Within RPBE//rev-vdW-DF2, the reaction SiHCl3* → SiCl3* + H* on Si-terminated C54-TiSi2(111) precovered with 8.8 CH3 per nm² (1.36 nm² cell) (remark: the barrier may be too high, as the path starts above the reactants' lowest state; the surface itself rearranges; the layer rearranges into a higher form than its reference, and a lower one may exist; may include a further rebuilding of the surface; a lower path, on which other bonds change too, may exist; the barrier may be too low, as DFT didn't follow the whole path) is found to have an energy of the activated complex relative to the reactant in the gas phase of 2.21 eV.
Within optB88-vdW//rev-vdW-DF2, the reaction RuCl2(CO)3* → RuCl(CO)3* + Cl* on Al-terminated RuAl(100) precovered with 13.0 H per nm² (1.07 nm² cell) (remark: the same calculation in rev-vdW-DF2 missed its lab check on clean surfaces' barriers; the layer rearranges into a higher form than its reference, and a lower one may exist; any barrier to entering the layer is left out) is found to have an energy of the activated complex relative to the reactant in the gas phase of -4.64 eV.
*(CH3)2NNH2 → *CH3N(CH2)NH2 + *H on Mo(110) predosed with iodine to 5.3 atoms nm⁻² (1.12 nm² of surface per periodic cell) was studied in optB88-vdW//rev-vdW-DF2 (remark: the same calculation in rev-vdW-DF2 missed its lab check on clean surfaces' barriers; the barrier may be too high, as the path starts above the reactants' lowest state; any barrier to entering the layer is left out), where its energy of the activated complex relative to the reactant in the gas phase equals -0.06 eV.
Within optB88-vdW//rev-vdW-DF2, the elementary step SiH4* → SiH3* + H* on the Si termination of tetragonal WSi2(112) at 16.9 nm⁻² F precoverage (1.24 nm² of surface per periodic cell) (remark: the same calculation in rev-vdW-DF2 missed its lab check on clean surfaces' barriers; the layer has a lower arrangement that the search missed; the surface itself rearranges; the layer rearranges into a higher form than its reference, and a lower one may exist; may include a further rebuilding of the surface) is found to have an energy of the activated complex relative to the reactant in the gas phase of 1.50 eV and a transition-state energy relative to that on the clean surface, both referenced to the gas phase of 1.23 eV.
bond scission in SiH3N(CH3)2* giving SiH2N(CH3)2* + H* on Si-terminated tetragonal MoSi2(112) after adsorption of an additional 16.9 Si atoms nm⁻² (1.24 nm² of surface per periodic cell) was studied in RPBE//rev-vdW-DF2 (remark: the layer has a lower arrangement that the search missed; the surface itself rearranges; the layer rearranges into a lower form than its reference), where its energy of the activated complex relative to the reactant in the gas phase equals 0.90 eV.
Within r2SCAN+rVV10//rev-vdW-DF2, the reaction N2H4* → 2 NH2* on Ir(111) precovered with 2.9 CH2CHCH2 per nm² (1.03 nm² cell) (remark: the same calculation in rev-vdW-DF2 missed its lab check on clean surfaces' barriers; the layer rearranges into a higher form than its reference, and a lower one may exist; any barrier to entering the layer is left out) is found to have an energy of the activated complex relative to the reactant in the gas phase of -1.05 eV.
Within r2SCAN+rVV10//rev-vdW-DF2, HCOOH* → COOH* + H* on Ru(0001) already carrying 2.9 × 10¹⁴ PF3/cm² (1.02 nm² of surface per periodic cell) (remark: the same calculation in rev-vdW-DF2 missed its lab check on clean surfaces' barriers; any barrier to entering the layer is left out) is found to have an energy of the activated complex relative to the reactant in the gas phase of -0.92 eV.
the step Rh(acac)3* → Rh(CH3C(O)CHC(CH2)O)(acac)2* + H* on the (211) face of rhodium precovered by 11.2 B atoms per nm² (1.78 nm² cell, acac: acetylacetonate) was studied in r2SCAN+rVV10//rev-vdW-DF2 (remark: the same calculation in rev-vdW-DF2 missed its lab check on clean surfaces' barriers; the slab's lower magnetic state isn't used), where its energy of the activated complex relative to the reactant in the gas phase equals -2.31 eV and its transition-state energy relative to that on the clean surface, both referenced to the gas phase equals 0.95 eV.
Within RPBE//rev-vdW-DF2, the reaction Si2Cl6* → 2 SiCl3* on Si-terminated CoSi2(111) precovered with 0.7 iPr-dad per nm² (1.49 nm² cell, iPr-dad: 1,4-diisopropyl-1,4-diazabutadiene) (remark: only an estimate, as no saddle converged) is found to have an energy of the activated complex relative to the reactant in the gas phase of 2.66 eV.
the decomposition of surface-bound SiHCl3 to surface-bound SiCl3 and H on Si-terminated MnP-type RhSi(011) (b < a < c) bearing a F precoverage of 10.1 per nm² (1.58 nm² of surface per periodic cell) was studied in rev-vdW-DF2 (remark: this method missed its lab check on clean surfaces' barriers; the layer has a lower arrangement that the search missed; the surface itself rearranges; counts from the reactant's rearranged layer; the top may be too high, as its layer is in a higher form than the reactant's; may include a further rebuilding of the surface; any barrier to entering the layer is left out), where its energy of the activated complex relative to the reactant in the gas phase equals 0.25 eV.
Within r2SCAN+rVV10//rev-vdW-DF2, the reaction SiH2I2* → SiH2I* + I* on Co/Si-terminated CoSi(100) precovered with 2.6 acac per nm² (1.56 nm² cell, acac: acetylacetonate) (remark: the same calculation in rev-vdW-DF2 missed its lab check on clean surfaces' barriers; the slab's lower magnetic state isn't used) is found to have an energy of the activated complex relative to the reactant in the gas phase of -0.90 eV.
the reaction Ni(acac)2* → Ni(CH3C(O)CC(CH3)O)(acac)* + H* on Al/Ni-terminated NiAl(110) precovered with 1.8 CH3CH(CH2)CH3 per nm² (1.64 nm² cell, acac: acetylacetonate) was studied in rev-vdW-DF2 (remark: this method missed its lab check on clean surfaces' barriers; any barrier to entering the layer is left out), where its energy of the activated complex relative to the reactant in the gas phase equals -0.08 eV.
the reaction SiH3N(CH3)2* → N(CH3)2* + SiH3* on Ni/Si-terminated NiSi(111) precovered with 1.7 CH2CHCH2 per nm² (1.16 nm² of surface per periodic cell) was studied in rev-vdW-DF2 (remark: this method missed its lab check on clean surfaces' barriers), where its energy of the activated complex relative to the reactant in the gas phase equals -0.73 eV.
Within r2SCAN+rVV10//rev-vdW-DF2, the reaction SiI2* → SiI* + I* on Si-terminated NbSi2(10-12) precovered with 15.6 Si per nm² (1.53 nm² cell) (remark: the same calculation in rev-vdW-DF2 missed its lab check on clean surfaces' barriers; the layer has a lower arrangement that the search missed; the surface itself rearranges; the layer is metastable) is found to have an energy of the activated complex relative to the reactant in the gas phase of -2.78 eV.
Within rev-vdW-DF2, the reaction Al(CH3CH(CH2)CH3)2(Cp)* → Al(CH3CH(CH2)CH3)2* + (Cp)* on Al/Cu-terminated η2-CuAl(001) (axes b < c < a) (remark: this method missed its lab check) is found to have an energy of the activated complex relative to the reactant in the gas phase of -1.47 eV.
Within rev-vdW-DF2, the reaction Ni(CO)4* → Ni(CO)3* + CO* on Ni-terminated δ-Ni2Si(100) (axes b < a < c) precovered with 3.8 CO per nm² (1.05 nm² of surface per periodic cell) (remark: this method missed its lab check on clean surfaces' barriers; the layer rearranges into a higher form than its reference, and a lower one may exist; only an estimate, as no saddle converged) is found to have an energy of the activated complex relative to the reactant in the gas phase of -1.62 eV.